Calculated properties

RPBE on r2SCAN+rVV10 geometries gives a shorted capacitor of polar (Pca21) Hf0.5Zr0.5O2 (001) between W(110) electrodes (8 cation planes thick, ordered alloy, bcc W strained to fit the film, abrupt single-domain model, polarization counted from cubic fluorite, with Mo in place of all the outermost cations and 1 O added for each outermost cation at its top interface, polarized toward the top interface) (remark: not checked against measurements) a Δ(E_CBM − EF) at the top interface relative to the stoichiometric termination of 0.17 eV.
TASK on r2SCAN+rVV10 geometries gives a w-Al0.67Sc0.33N(0001) capacitor (Mo(110) electrodes, shorted, V = 0) (8 cation planes thick, ordered alloy with zigzag chains of the rarer cation, bcc Mo strained to fit the film, single domain, with Si in place of all the outermost cations at its top interface, polarized away from the top interface) (remark: not checked against measurements; an interface reacted) a Δ(E_CBM − EF) at the top interface relative to the stoichiometric termination of -0.16 eV.
LDA on r2SCAN+rVV10 geometries gives a RuAl(110)/FE-Hf0.5Zr0.5O2(001) (Pca2_1)/RuAl(110) junction at zero bias (short circuit) (8 cation planes thick, ordered alloy, CsCl-type RuAl strained to fit the film, abrupt single-domain model, polarization counted from cubic fluorite, with 1/2 O removed and 1/2 N added for each outermost cation at its top interface, polarized away from the top interface) (remark: not checked against measurements) a Δ(E_CBM − EF) at the top interface relative to the stoichiometric termination of 0.01 eV.
PBEsol on r2SCAN+rVV10 geometries gives a polar orthorhombic Hf0.5Zr0.5O2(111) thin film (space group Pca2_1) with rhodium (111) top and bottom electrodes shorted together (6 cation planes thick, ordered alloy, fcc Rh strained to fit the film, abrupt single-domain model, polarization counted from cubic fluorite, with 1/2 H added for each outermost cation at its top interface, polarized away from the top interface) (remark: not checked against measurements) a Δ(E_CBM − EF) at the top interface relative to the stoichiometric termination of 0.10 eV.
PBEsol on r2SCAN+rVV10 geometries predicts that an orthorhombic (Pca2_1) HfO2(001) ferroelectric capacitor with Ti-terminated TiN(111) electrodes at zero bias (8 cation planes thick, rock-salt TiN strained to fit the film, abrupt single-domain model, polarization counted from cubic fluorite, with 1/2 O added for each outermost cation at its top interface, polarized away from the top interface) (remark: not checked against measurements) has a Δ(E_CBM − EF) at the top interface relative to the stoichiometric termination of -0.14 eV.
PBEsol on r2SCAN+rVV10 geometries predicts that a shorted capacitor of polar (Pca21) Hf0.5Zr0.5O2 (001) between O-ended IrO2(100) electrodes (8 cation planes thick, ordered alloy, rutile IrO2 strained to fit the film, abrupt single-domain model, polarization counted from cubic fluorite, with 1/2 O removed and 1/2 F added for each outermost cation at its top interface, polarized toward the top interface) (remark: not checked against measurements; an electrode reconstructed; the film became distorted at an interface; the reference film became distorted at an interface) has a Δ(E_CBM − EF) at the top interface relative to the stoichiometric termination of 0.12 eV.
RPBE on r2SCAN+rVV10 geometries predicts that a shorted capacitor of polar (Pca21) Hf0.5Zr0.5O2 (001) between Si-ended CoSi2(001) electrodes (8 cation planes thick, ordered alloy, fluorite-type CoSi2 strained to fit the film, abrupt single-domain model, polarization counted from cubic fluorite, with 1 O added for each outermost cation at its top interface, polarized toward the top interface) (remark: not checked against measurements; the electrode is strained by up to 5.1%; an electrode reconstructed) has a Δ(E_CBM − EF) at the top interface relative to the stoichiometric termination of -0.33 eV.
TASK on r2SCAN+rVV10 geometries predicts that a shorted capacitor of tetragonal (P4mm) PbTiO3 (001) between Pt(001) electrodes (17 cation planes thick, ending in PbO, fcc Pt strained to fit the film, abrupt single-domain model, with Ba in place of all the outermost cations at its top interface, polarized toward the top interface) (remark: not checked against measurements; carriers spilled into the film in r2SCAN+rVV10, so barriers and fields reflect a pinned band edge, not the interface) has a Δ(E_CBM − EF) at the top interface relative to the stoichiometric termination of -1.09 eV.